Computed values

[PBEsol ΔSCF on r2SCAN+rVV10 geometries] a-HfO2 with F coverage of 6.7 nm⁻², surface Hf atom (bonded to 5 O and F, and to C of the adsorbate; 3.3 Å below the adsorbate-free surface's top heavy atom) beside intact adsorbed GaMe3, adsorbate coverage of 0.84 per nm² (remark: its lab check passed, but had no case like this; one small patch, and a learned potential made the glass; the surface is metastable, as it has a lower form; less sure for a transition metal in a compound): core-level Hf 4f7/2 binding-energy shift (relative to the substrate's own line) = 0.70 eV